Simulation summary

KNaPH (space group P3m1, no. 156) by MACE-MPA-0 (machine-learned potential) → G_H 9.15 GPa, E_Hill 23.84 GPa, second-order elastic constant C11 49.22 GPa, second-order elastic constant C12 24.82 GPa, second-order elastic constant C13 6.86 GPa, second-order elastic constant C33 24.38 GPa
KTlSeS (space group Ima2, no. 46) by PET-OMAD-S (machine-learned potential) → G_H 10.89 GPa, E_Hill 28.06 GPa, largest normal-mode wavenumber at the simulation cell's Brillouin-zone center 266.6 cm-1, formation energy referenced to the I4/mcm phases of KTlSe2 and KTlS2 5.382 meV/atom, Poisson's ratio ν_H in the Hill approximation 0.289, longitudinal wave velocity of the polycrystalline aggregate 2.593 km s⁻¹
GeSi2C2Sn (space group I-4m2, no. 119) by PET-OMat-S (machine-learned potential) → G_H 71.79 GPa, E_Hill 177.6 GPa, second-order elastic constant C11 193.5 GPa, second-order elastic constant C12 54.75 GPa, second-order elastic constant C13 80.65 GPa, second-order elastic constant C33 197.2 GPa
PdPt3Ag4 (space group C222) by PET-MAD-S 1.6 (machine-learned potential) → G_H 39.26 GPa, E_Hill 108.1 GPa, largest normal-mode wavenumber at the simulation cell's Brillouin-zone center 190.4 cm-1, formation energy referenced to the I41/amd phases of PdAg and PtAg -5.772 meV/atom, Poisson's ratio ν_H in the Hill approximation 0.377, longitudinal wave velocity of the polycrystalline aggregate 3.715 km s⁻¹
Sr3GaO (space group Pm-3m, no. 221) by PET-OMAD-S (machine-learned potential) → G_H 29.46 GPa, E_Hill 71.39 GPa, second-order elastic constant C11 74.29 GPa, second-order elastic constant C12 24.73 GPa, second-order elastic constant C44 33.07 GPa, Poisson's ratio ν_H in the Hill approximation 0.211
ScAl2N3 (space group I-4m2, no. 119) by SevenNet-0 (machine-learned potential) → G_H 69.19 GPa, E_Hill 184.6 GPa, second-order elastic constant C11 315.6 GPa, second-order elastic constant C12 79.40 GPa, second-order elastic constant C13 160.4 GPa, second-order elastic constant C33 239.2 GPa
SrCaPCl (space group P3m1) by DFT-PBEsol → G_H 11.56 GPa, E_Hill 31.42 GPa, second-order elastic constant C11 64.31 GPa, second-order elastic constant C12 21.51 GPa, second-order elastic constant C13 24.53 GPa
Ge7SSe5Te (space group R3m, no. 160) by PET-OMat-S (machine-learned potential) → G_H 20.04 GPa, E_Hill 50.36 GPa, second-order elastic constant C11 78.73 GPa, second-order elastic constant C12 22.93 GPa, second-order elastic constant C13 25.40 GPa, second-order elastic constant C33 33.11 GPa